Computed values

Q: What does OFR2 give for a (001) slab of AlCuV (t ≈ 8 Å, outermost Cu atoms replaced with Au)?
A: The WF is 4.85 eV.

Q: What does DFT (PBEsol) give for the (101) surface of Mg3Au2In (space group P4/mmm) (9.5 Å film)?
A: The WF is 3.94 eV.